First-principles data

amorphous oxide of In and Ga in the atomic ratio 2:1, O atom (neighbours Ga at 2.04 Å (which has 6 O), In at 2.12 Å (5 O), In at 2.19 Å (6 O), In at 2.26 Å (7 O)), defect-free, melt-quenched sample 2 by r2SCAN ΔSCF (remark: not checked against measurements; a learned potential made the glass) → O 1s core-level binding energy shift relative to the O average in the defect-free film 0.46 eV
wurtzite-type GaN with calcium substituted on 8.33% and silicon on 8.33% of the cation sites, (0001) film, +2% epitaxial strain, one Ga₄₀Ca₄Si₄N₄₈ SQS supercell by PBEsol (remark: not checked against measurements) → lattice parameter a 3.270 angstrom, c lattice parameter 5.155 angstrom
gaseous SnH2(tBu)⁻, singlet, anion of: (tert-butyl)dihydridotin by ωB97X-D3(BJ) → zero-point energy E_ZP 3.587 eV
gaseous Re(CO)4 by PBE0-D3(BJ) → electric dipole moment 2.75 D, orbital energy of the HOMO -5.78 eV, computed HOMO-LUMO energy gap 2.11 eV, vibrational zero-point energy 87.5 kJ mol⁻¹, standard molar entropy at 298 K 411 J/(mol K), harmonic IR peak position of the most intense band 2074 cm⁻¹
bromellite (BeO), point defect Ga_Be, q = +1, without phonon-carrier scattering, orientational average by PBEsol (partly with r2SCAN force constants) + T-matrix and Boltzmann transport (remark: the same calculation in r2SCAN missed its lab check on dopants that give free carriers; the defect's scattering is probably a little low) → defect concentration for a 10% reduction in lattice thermal conductivity at 300 K 7e+18 cm^-3, defect concentration for a 50% reduction in lattice thermal conductivity at 300 K 9.4e+19 cm^-3
theta-Al₂O₃, F_O-V_O complex, lowest-energy configuration for each charge state by DD-r2SCAN (remark: not checked against measurements) → charge-state -1 relaxation volume, Fermi level pinned to the valence band edge 2.8 Å3, Ω_rel for q = -1 with E_F at the conduction-band minimum -4.5 Å3, ∂E^f/∂ε_biax, (001) plane, tensile ε > 0, q = -1, E_F = VBM -124 meV/%, linear coefficient of E_f(ε) for uniaxial stress in the [100] direction, ε > 0 in tension, charge state -1, ε_F at the VBM -17 meV/%
3R-MoS₂, point defect Nᵢ by DD-RSH-CAM (remark: a lower state may be missing; this method missed its lab check on levels) → zero-phonon line for electron capture in charge state 0 0.77 eV, lattice relaxation energy for electron capture by the 0 charge state 0.05 eV, photoluminescence peak energy for radiative recombination of a conduction-band electron with the defect in charge state 0 0.72 eV, luminescence band width at 300 K for capture of an electron by the defect with charge 0 0.12 eV
pristine p(2×2)-reconstructed Si(100) with buckled dimers, C atom (bonded to 3 H and N; one of 4 alike) of intact adsorbed SiH2(NMe2)2, adsorbed at a surface density of 0.85 × 10¹⁴ per cm² by r2SCAN on r2SCAN+rVV10 geometries (remark: partly dissociated, with a bond stretched by over 18%) → ground-state q_Bader(C) 0.35 e, Bader atomic charge q(C) in the core-hole final state, hole charge counted -0.81 e, Bader electrons gained by the adsorbate upon core-hole creation (overestimates the charge transfer) 0.35, range (max − min) of C 1s shifts over like atoms in the initial-state approximation 0.10 eV
InP in F-43m, 90° Shockley partial, Burgers vector 1/6⟨112⟩, line along ⟨110⟩, glide plane (111), core structure: glide set, with the single-period reconstruction, dipole array with cores 20 Å apart by dielectric-dependent r2SCAN hybrid on r2SCAN geometries (remark: not checked against measurements) → average line energy of the In- and P-terminated dislocation cores, sum of core, elastic strain and fault terms 0.532 eV/Å
V_O + N near the interface of a-Al₂O₃ on a-InGaZn₄O₇, 1.9 angstroms inside the Al₂O₃ (amorphous) from interface 1 by r2SCAN (remark: one site in one model; a metastable level in HSE06; includes a wider rearrangement of the stack; its depth differs with its charge; the same calculation in HSE06 missed its lab check) → (+3/+2) charge transition level above the VBM of amorphous InGaZn₄O₇ 1.20 eV, (+2/+1) charge transition level above the VBM of amorphous InGaZn₄O₇ 0.67 eV
the aqueous equilibrium [Zr(OH)4(H2O)2] + NH2OH ⇌ [Zr(NH2O)(OH)3(H2O)2] + H2O, ligand, in any protonation state: hydroxylamine by ωB97M-V/C-PCM//B3LYP-D4 with no outer waters (remark: not checked against measurements, and ωB97M-V/SMD's mean absolute error on binding constants is 8.1 log units) → logarithmic equilibrium constant log K at 25 °C 0.8
gaseous WSCl, name: chlorosulfidotungsten by ωB97M-V//ωB97X-D3(BJ) → W 5d AO contribution to the ionized MO (vertical ionization) 59 %, W 6s AO contribution to the ionized MO (vertical ionization) 20 %, S 3p AO contribution to the ionized MO (vertical ionization) 11 %, Cl 3p AO contribution to the ionized MO (vertical ionization) 7 %, rms radius of the hole orbital for vertical ionization 1.6 angstrom
Sn-alloyed polar Pca2₁ HfO₂ with Sn on 6.25% of cation sites, (111) film, 0% epitaxial strain, one Hf₃₀Sn₂O₆₄ SQS supercell by LDA (remark: not checked against measurements) → computed band gap E_g (counting any defect levels) 3.82 eV
gas-phase ion-pair formation e⁻ + Se2 → Se⁺ + Se⁻ + e⁻, parent molecule: diselenium by B2GP-PLYP-D3(BJ)//ωB97X-D3(BJ) (remark: not checked against measurements) → thermochemical onset at 0 K 11.03 eV
gas-phase reaction W((CH3)3CN)2(N(CH3)2)2 → W((CH3)3CN)2(CH3NCH2) + HN(CH3)2 by optB88-vdW//PBE0-D3(BJ) (remark: the same calculation in ωB97M-V missed its lab check on main-group barriers; the saddle lies below the separated products) → activation enthalpy at 298 K (one step) 175.9 kJ mol⁻¹
Ga–Ag pair (neutral atoms, isolated), lowest-energy state found, with respect to the isolated atoms by scalar-relativistic MP2 (remark: not checked against measurements) → energy relative to the separated atoms at R = 2.2 Å -1.881 eV